DFT results

Ca4NiGa3 [Pmm2] by r²SCAN → product of resistivity and electron mean free path along the least favourable axis 60.3 ×10⁻¹⁶ Ω m²
GaAl3 [Pmmm] by r²SCAN → product of resistivity and electron mean free path along the least favourable axis 5.73 ×10⁻¹⁶ Ω m²
tetragonal Al4GeSr2Zn3 [P-4m2] by r²SCAN → product of resistivity and electron mean free path along the least favourable axis 32.4 ×10⁻¹⁶ Ω m²
monoclinic NiRhY2 [P21/m] by r²SCAN → product of resistivity and electron mean free path along the least favourable axis 22.6 ×10⁻¹⁶ Ω m²
hexagonal Ga3PtTa2 [P63/mmc] by r²SCAN → product of resistivity and electron mean free path along the least favourable axis 27.1 ×10⁻¹⁶ Ω m²
orthorhombic Ag3Ba2Sn [Fmmm] by r²SCAN → product of resistivity and electron mean free path along the least favourable axis 120 ×10⁻¹⁶ Ω m²
hexagonal Bi2RuSn6 [P-62m] by r²SCAN+rVV10 → product of resistivity and electron mean free path along the least favourable axis 24.5 ×10⁻¹⁶ Ω m²
tetragonal BaBiSnZn2 [P4/nmm] by r²SCAN+rVV10 → product of resistivity and electron mean free path along the least favourable axis 157 ×10⁻¹⁶ Ω m²
orthorhombic LaY3 [Cmmm] by r²SCAN → product of resistivity and electron mean free path along the least favourable axis 20.5 ×10⁻¹⁶ Ω m²
orthorhombic HfIrPtRh [Pmmm] by r²SCAN → product of resistivity and electron mean free path along the least favourable axis 11.5 ×10⁻¹⁶ Ω m²
CaNiAg [Imma] by r²SCAN → product of resistivity and electron mean free path along the least favourable axis 18.2 ×10⁻¹⁶ Ω m²
hexagonal Co3PtSc2 [P63/mmc] by r²SCAN → product of resistivity and electron mean free path along the least favourable axis 20.5 ×10⁻¹⁶ Ω m², spin polarization P of the electric current 18 %
tetragonal Ca2Cu2InPt5 [P4/mbm] by r²SCAN → product of resistivity and electron mean free path along the least favourable axis 23.6 ×10⁻¹⁶ Ω m²
monoclinic NbTi4Zn [C2/m] by r²SCAN → product of resistivity and electron mean free path along the least favourable axis 20.6 ×10⁻¹⁶ Ω m²
MoNiB2 [P21/m] by r²SCAN → product of resistivity and electron mean free path along the least favourable axis 18.9 ×10⁻¹⁶ Ω m²
orthorhombic Ga6LaMg2 [Immm] by r²SCAN → product of resistivity and electron mean free path along the least favourable axis 27.2 ×10⁻¹⁶ Ω m²